trigonal MgHg5Te6 in P3m1, No. 156 | r2SCAN | formation energy: -0.33 eV atom⁻¹
tetragonal Ni5GaP in P4/mmm, No. 123, (100) in-plane biaxial strain of -2% | HSE03 | calculated band gap Eg: 0.00 eV
Ni2Co7 in Immm, +2% biaxial strain in the (100) plane | PBEsol | V/N: 10.7 Å³ per atom
MnFe2Si in Fm-3m | PBEsol | magnetization M: 0.75 μ_B/atom [experimental value: saturation moment per atom = 0.44 μB (L21, spontaneous magnetisation at 4.2 or 5 K)]
monoclinic Ag2ZnSiSe2Te2 in C2, No. 5 | HSE06 | calculated band gap Eg: 1.22 eV
triclinic Ti4CoNi3 in P-1, No. 2, 38% unlike-species pairs, P-1 ordering | r2SCAN | density: 6.624 g/cm^3 | mean nearest-neighbour distance: 2.491 angstrom | unit-cell parameter a: 5.733 angstrom | unit-cell edge length b: 6.240 angstrom | cell length c: 6.242 angstrom
orthorhombic MoPd in Pmma, No. 51, (100) in-plane biaxial strain of +4.5% | r2SCAN | near-Fermi-level density of states (DOS, window half-width ≈ 0.2 eV): 0.812 states/eV per atom | average Fermi velocity: 3.598 10⁵ m/s | strain-induced change in total energy: 73.46 meV/atom | mean in-plane normal stress in the tension-positive convention: 15.36 GPa
Pt2GaSi in P21/m | LDA | near-Fermi-level density of states (DOS, window half-width ≈ 0.2 eV): 0.230 states/eV per atom
trigonal SnMo3S7Te in P3m1, No. 156, sheared by +3% between the [1-100] and [0001] axes | r²SCAN+D3(BJ) | mean nearest-neighbour distance: 2.460 angstrom | minimum first-shell coordination distance d_min of S: 2.414 angstrom | distance from sulfur to the furthest atom in its first coordination sphere: 2.621 angstrom
VNi2Si in P21/m | PBEsol | near-Fermi-level density of states (DOS, window half-width ≈ 0.2 eV): 0.703 states/eV per atom
hexagonal CeBr3 in P63/m, No. 176 | MACE-MPA-0 (machine-learned potential) | incompressibility: 22 GPa
tetragonal Ti3Fe2Pd in P4/mmm, No. 123 | r2SCAN | near-Fermi-level density of states (DOS, window half-width ≈ 0.2 eV): 0.560 states/eV per atom | modulus of rigidity (Hill average): 80.08 GPa | Hill-averaged Young's modulus: 210.5 GPa | elastic modulus C11: 360.0 GPa | elastic modulus C12: 75.46 GPa | elastic modulus C13: 133.2 GPa